DFT (PBEsol) predicts that a (001) thin film of dilead trioxide (approx. thickness 9 Å, Si instead of the outermost Pb) has a calculated VBM–CBM gap of 0.35 eV.
HSE12 gives a sheet of Pb2Bi2S5 (P-3m1) (1 layer) a calculated VBM–CBM gap of 1.55 eV.
DFT-LDA predicts that the (100) facet of NiFe (P4/nmm, no. 129) (film 7.3 angstroms in thickness) has a calculated VBM–CBM gap of 0.00 eV.
WC gives MoCo3SiGe3 (P1) a calculated VBM–CBM gap of 0.00 eV.
DFT (PBEsol) predicts that a (112̄0) thin film of Zr₄GeC₂As (approx. thickness 8 Å, Hf instead of the outermost Zr) has a calculated VBM–CBM gap of 0.00 eV.
HSE06 hybrid DFT predicts that Ag₂CdGeS₂Se₂ (Fmm2, no. 42) has a calculated VBM–CBM gap of 1.20 eV.
mBEEF gives Zr₂V₃IrGa₂ (Imm2, no. 44) a calculated VBM–CBM gap of 0.00 eV.
HSE06 hybrid DFT gives the (101̄0) facet of SrAu₂In (P6₃/mmc, no. 194) (film 8.3 angstroms in thickness) a calculated VBM–CBM gap of 0.00 eV.
DD-r²SCANH gives Na₄H₄Cl₅F₃ (Cm, no. 8) a calculated VBM–CBM gap of 8.83 eV.
BEEF-vdW predicts that Ta₅Pd (Cmmm, no. 65) has a calculated VBM–CBM gap of 0.00 eV.
HSE03 predicts that a 2D form of silicon ditelluride (P2₁/c, no. 14) (2 monolayers) has a calculated VBM–CBM gap of 1.75 eV.
r2SCAN meta-GGA predicts that the (001) facet of Zr₂NiGe₂ (C2/m, no. 12) (film 8.5 angstroms in thickness) has a calculated VBM–CBM gap of 0.00 eV.
r2SCAN meta-GGA gives Pb₂CN₂Cl₂ (C2/m, no. 12) a calculated VBM–CBM gap of 2.80 eV.
r2SCAN meta-GGA predicts that TaSn₂ (Fddd, no. 70) has a calculated VBM–CBM gap of 0.00 eV.
HSEsol predicts that the (100) facet of SrCuNiP₂ (I4̄m2, no. 119) (film 10.0 angstroms in thickness) has a calculated VBM–CBM gap of 0.00 eV.
HSEsol gives the (010) surface of Ca3YHf2As6 (C2/m) (17.8 Å film) a calculated VBM–CBM gap of 0.00 eV.
HSE03 predicts that a (100) thin film of Zr₂ZnIn (~11 Å thick ({110} of the parent tetragonal lattice), outermost In replaced by Cd) has a calculated VBM–CBM gap of 0.00 eV.
HSE06+D3 gives Zr₃Pt₂Se₁₀ (C2/m, no. 12) a calculated VBM–CBM gap of 1.07 eV.
HSE06+D3(BJ) predicts that a sheet of YInSe3 (R3m) (3 layers) (remark: doubtful: the run may have ended in a false, metastable or unconverged electronic or spin state) has a calculated VBM–CBM gap of 0.27 eV.
HSE12 gives a (100) film of EuTiO3Cl (about 9 Å thick, with S for the outermost O) a calculated VBM–CBM gap of 2.60 eV.
r2SCAN meta-GGA predicts that the (110) facet of distrontium diphosphate (C2/m, no. 12) (film 11.4 angstroms in thickness) has a calculated VBM–CBM gap of 5.11 eV.
HSE06 hybrid DFT predicts that the (110) surface of Hf3Zn2In (P4/mmm) (8.5 Å film) has a calculated VBM–CBM gap of 0.00 eV.
HSE03 predicts that a (110) thin film of Cs₂TcBr₆ (film thickness ~11 Å, plane indexed on the ordered lattice) (remark: doubtful: the run may have ended in a false, metastable or unconverged electronic or spin state) has a calculated VBM–CBM gap of 0.00 eV.
PBEsol+SOC predicts that U₄Ir₄TlIn (P4/m, no. 83) has a calculated VBM–CBM gap of 0.00 eV.